DFT results

Formula  System  Functional  Remark  Result
rutile TiO2 supercell (8 formula units) with 1 Al and 1 Sb substituting for Ti atoms  most stable of the configurations tested, unstressed, monoclinic Cm, axes as in ideal rutile with a ≤ b  GGA-PBEsol  not checked against measurements; functionals disagree on whether it's polar; undoped rutile TiO2 comes out much too soft; includes local shifts around the defects  mean polar displacement of Ti along a 0.008 Å; mean polar displacement of Ti along b 0.008 Å; mean polar displacement of Ti along c 0.047 Å
Al-doped rutile TiO2 with 2 Al replacing Ti and 1 O vacancy per 8 formula units  (001) epilayer, +2% biaxial strain, most stable atomic arrangement identified, sp. gr. Cm, ideal rutile crystal axes chosen so that a ≤ b  r2SCAN+rVV10  not checked against measurements; undoped rutile TiO2 comes out much too soft; includes local shifts around the defects  mean polar displacement of Ti along a 0.051 Å; mean polar displacement of Ti along b 0.051 Å; mean polar displacement of Ti along c 0.039 Å; ionic polarization from formal charges 14.8 μC/cm²